{"compound": "Sc₅Mg₄Au", "space_group": "P4/mmm, tetragonal", "method": "DFT (r2SCAN)", "calculated band gap Eg [eV]": 0.00}
{"compound": "C₁₃H₁₂BF₂N₃", "space_group": "P1̄, triclinic", "method": "hybrid DFT (HSE06)", "calculated band gap Eg [eV]": 2.56}
{"compound": "BaUTaO6", "space_group": "P-31c", "method": "r²SCAN+U", "spontaneous magnetization [T]": 0.076}
{"compound": "YNiGa₂", "space_group": "Cmcm, orthorhombic", "method": "DFT (r2SCAN)", "ε2^inter(0.5 eV)": 42, "ε2^inter(0.75 eV)": 29, "ε2^inter(1 eV)": 20, "ε2^inter(1.25 eV)": 24, "ε2^inter(1.5 eV)": 30, "ε2^inter(2 eV)": 19}
{"compound": "K₂RuO₃(OH)₂", "space_group": "P2₁2₁2₁, orthorhombic", "method": "r²SCAN shifted to the HSE06 gap", "refractive index na at 589 nm": 1.93, "b-axis refractive index at 589 nm": 1.91, "refractive index for 589 nm light polarised parallel to the c-axis": 1.79}
{"compound": "Pd₄Si", "space_group": "Fdd2, orthorhombic", "method": "DFT (r2SCAN)", "lightness (L*)": 79, "redness (a*)": 0.00, "b* (CIELAB color)": 4, "CIELAB chroma": 4}
{"compound": "α-La₂W₂O₉", "method": "DFT (r2SCAN)", "elastic modulus c24 [GPa]": 15.3, "elastic modulus c25 [GPa]": -2.6, "elastic modulus c26 [GPa]": -26.8, "elastic modulus c34 [GPa]": 9.3, "elastic modulus c35 [GPa]": 2.5, "elastic modulus c36 [GPa]": -7.9}
{"compound": "Ti2Ni-type Hf₂Co", "method": "DFT (r2SCAN)", "E_form [eV/atom]": -0.19}
{"compound": "TlPm(SeO₄)₂", "space_group": "C2/m, monoclinic", "method": "DFT (r2SCAN)", "number of electrons in occupied 4p states per Se atom": 1.4, "occupied Se 4p band center relative to the valence band maximum [eV]": -5.30, "number of electrons in occupied 2p states per O atom": 4.8, "occupied O 2p band center relative to the valence band maximum [eV]": -2.16}
{"compound": "C₁₄H₁₅N₃", "space_group": "Cc, monoclinic", "method": "hybrid DFT (HSE06)", "calculated direct band gap [eV]": 4.42, "calculated Eg (with SOC) [eV]": 4.37}
{"compound": "TaNbB₂", "space_group": "Amm2, orthorhombic", "method": "DFT (r2SCAN)", "ε2^inter(0.5 eV)": 36, "ε2^inter(0.75 eV)": 37, "ε2^inter(1 eV)": 34, "ε2^inter(1.25 eV)": 32, "ε2^inter(1.5 eV)": 30, "ε2^inter(2 eV)": 21}
{"compound": "CoNiPt6", "space_group": "P4/mmm", "method": "DFT (r2SCAN)", "average Bader volume per Co atom [Å³]": 9.6, "average Bader volume per Ni atom [Å³]": 9.9, "average Bader volume per Pt atom [Å³]": 15.9}